DFT results

Crystal & Case & Functional & Remark & ¹⁷O C_Q [MHz] \\
\hline
low-density a-InGaZnO$_4$ (ρ = 4.75 g/cm³) & O atom (bonded to 2 Ga and 1 Zn; 2.89 Å from the defect) at an O vacancy holding two H (charge 0; as two H on metals; the missing O was bonded to 1 In, 1 Ga and 1 Zn; nearest metals Ga at 2.0 Å, Zn at 2.2 Å, In at 2.2 Å, Ga at 3.0 Å and Zn at 3.7 Å) & HSE06 on r²SCAN geometries & such values missed their lab check; a learned potential made the glass & 4.92 \\